First-principles data

Cs₃K₂PuF₉ in P3̄m1 by r2SCAN+U → VBM offset between the two spin channels 0.19 eV, fully spin-polarised energy range at the bottom of the conduction band 0.97 eV
chromium orthoniobate in Pbcn by r2SCAN+U → VBM offset between the two spin channels 1.23 eV, fully spin-polarised energy range at the bottom of the conduction band 0.20 eV
Ba4CuIr2O9 in P1 by r2SCAN+U → VBM offset between the two spin channels 0.01 eV, fully spin-polarised energy range at the bottom of the conduction band 0.01 eV
LuTiO₃ perovskite by r2SCAN+U → VBM offset between the two spin channels 3.08 eV, fully spin-polarised energy range at the bottom of the conduction band 0.58 eV
Pb3MnBr8 in C222 by r2SCAN+U+rVV10 → VBM offset between the two spin channels 0.07 eV, fully spin-polarised energy range at the bottom of the conduction band 0.00 eV
MnAlTeO₆ in C2/c by r2SCAN+U → VBM offset between the two spin channels 0.34 eV, fully spin-polarised energy range at the bottom of the conduction band 1.97 eV
Ag₆InF₁₂ in R3̄ by DFT (r2SCAN) → VBM offset between the two spin channels 0.38 eV, fully spin-polarised energy range at the bottom of the conduction band 1.90 eV
NaCeBe₂H₈ in R3̄ by DFT (r2SCAN) → VBM offset between the two spin channels 2.17 eV, fully spin-polarised energy range at the bottom of the conduction band 0.61 eV
Na3MnCr3Se8 in R-3m by DFT (r2SCAN) → VBM offset between the two spin channels 0.13 eV, fully spin-polarised energy range at the bottom of the conduction band 1.22 eV
TlMgNpCl6 in P-31c by r2SCAN+U → VBM offset between the two spin channels 1.34 eV, fully spin-polarised energy range at the bottom of the conduction band 0.83 eV
Na₄CuTeO₆ in C2/c by r2SCAN+U → VBM offset between the two spin channels 0.29 eV, fully spin-polarised energy range at the bottom of the conduction band 0.54 eV
In₂NpBr₆ in P2₁/c by r2SCAN+U → VBM offset between the two spin channels 0.06 eV, fully spin-polarised energy range at the bottom of the conduction band 0.77 eV
K₂EuNb₅O₁₅ in Pbam by DFT (r2SCAN) → VBM offset between the two spin channels 0.16 eV, fully spin-polarised energy range at the bottom of the conduction band 1.73 eV
LiRuF₄ in P2₁/c by DFT (r2SCAN) → VBM offset between the two spin channels 0.26 eV, fully spin-polarised energy range at the bottom of the conduction band 0.58 eV
Na₂BaUF₈ in P1 by r2SCAN+U → VBM offset between the two spin channels 3.32 eV, fully spin-polarised energy range at the bottom of the conduction band 1.11 eV
PuBr₃·6H₂O in P2/c by r2SCAN+rVV10 → VBM offset between the two spin channels 2.29 eV, fully spin-polarised energy range at the bottom of the conduction band 1.64 eV